Q: What does r2SCAN give for a Sn atom occupying an In lattice site (Sn_In) in SrHg₂In₂ (I4/mmm) (1 out of 10)?
A: The unit-cell edge length a is 4.591 Å, the c-axis lattice parameter is 12.97 Å, the ⟨dNN⟩ (dopant site, 8-fold coordination) is 3.127 Å and the change in average atomic volume is -0.006 %.

Task: estimate the r2SCAN result for Mo₅B₃ (Fmmm).
Answer: unit-cell edge length a 8.316 Å, unit-cell parameter b 8.322 Å and c-axis lattice parameter 10.86 Å

Q: What does PBEsol give for Sr₄RuGaO₈ (Cmmm) (remark: not the ground state)?
A: The unit-cell edge length a is 5.510 Å, the unit-cell parameter b is 12.37 Å and the c-axis lattice parameter is 5.510 Å.

Task: estimate the r2SCAN+rVV10 result for an Al atom occupying a Sn lattice site (Al_Sn) in SnGeSe₂ (Pmn2₁) (12.5% Al substitution).
Answer: unit-cell edge length a 3.942 Å, unit-cell parameter b 11.63 Å, c-axis lattice parameter 4.335 Å, ⟨dNN⟩ (dopant site, 3-fold coordination) 2.486 Å and change in average atomic volume -2.343 %

Task: estimate the r2SCAN result for Ba substituting for Ca in CaF2 (Pnma) (1 in 8).
Answer: unit-cell edge length a 6.050 Å, unit-cell parameter b 3.655 Å, c-axis lattice parameter 7.084 Å, ⟨dNN⟩ (dopant site, 7-fold coordination) 2.579 Å and change in average atomic volume 6.397 %

Task: estimate the r2SCAN result for a P atom occupying a N lattice site (P_N) (site 1 of 4) in ScAlN₂ (C2/m) (1 out of 16).
Answer: unit-cell edge length a 13.62 Å, unit-cell parameter b 3.095 Å, c-axis lattice parameter 10.29 Å, ⟨dNN⟩ (dopant site, 6-fold coordination) 2.373 Å and change in average atomic volume 5.912 %

Task: estimate the r2SCAN result for a Sn atom occupying a Bi lattice site (Sn_Bi) in Sr₄BiP₂ (I-42d) (25% Sn substitution).
Answer: unit-cell edge length a 9.626 Å, c-axis lattice parameter 9.488 Å, ⟨dNN⟩ (dopant site, 8-fold coordination) 3.455 Å and change in average atomic volume -0.219 %

Q: What does PBEsol give for LiFeAs2O7 (C2)?
A: The unit-cell edge length a is 6.664 Å, the unit-cell parameter b is 8.336 Å and the c-axis lattice parameter is 4.789 Å.

Q: What does r2SCAN give for I substituting for Br (site 2 of 2) in Pb4AsSbBr2 (P2/m) (1 in 8)?
A: The unit-cell edge length a is 7.769 Å, the unit-cell parameter b is 4.486 Å, the c-axis lattice parameter is 7.982 Å, the ⟨dNN⟩ (dopant site, 6-fold coordination) is 3.381 Å and the change in average atomic volume is 1.098 %.

Q: What does r2SCAN give for Te substituting for Zn in chalcopyrite ZnGeAs2 (I-42d) (1 in 8)?
A: The unit-cell edge length a is 5.714 Å, the c-axis lattice parameter is 11.31 Å and the change in average atomic volume is 2.367 %.

Q: What does PBEsol give for Fe₆Co₃PtNi₂ (P4/mmm)?
A: The unit-cell edge length a is 2.646 Å and the c-axis lattice parameter is 19.50 Å.

Q: What does r2SCAN give for Ti₃Al (I4/mmm)?
A: The unit-cell edge length a is 3.960 Å and the c-axis lattice parameter is 8.489 Å.

Q: What does r2SCAN give for an Al atom occupying an In lattice site (Al_In) in Sc₃InGaN₅ (Imm2) (1 out of 5)?
A: The unit-cell edge length a is 3.156 Å, the unit-cell parameter b is 4.506 Å, the c-axis lattice parameter is 15.71 Å, the ⟨dNN⟩ (dopant site, 6-fold coordination) is 2.164 Å and the change in average atomic volume is -0.964 %.

Q: What does r2SCAN give for Ag₂Cu₃ (P4/nmm)?
A: The unit-cell edge length a is 2.886 Å, the c-axis lattice parameter is 16.56 Å, the ρ is 9.785 g/cm^3, the average distance from each atom to its closest neighbor is 2.589 Å and the shortest interatomic contact is 2.457 Å.

Task: estimate the r2SCAN result for Zn₂SnSi₂O₈ (C2/m).
Answer: unit-cell edge length a 12.65 Å, unit-cell parameter b 2.998 Å and c-axis lattice parameter 9.731 Å

Q: What does r2SCAN give for a Cu atom occupying a Be lattice site (Cu_Be) in BeZn₂S₃ (Imm2) (1 out of 5)?
A: The unit-cell edge length a is 3.716 Å, the unit-cell parameter b is 11.15 Å, the c-axis lattice parameter is 5.196 Å, the ⟨dNN⟩ (dopant site, 4-fold coordination) is 2.281 Å and the change in average atomic volume is 1.323 %.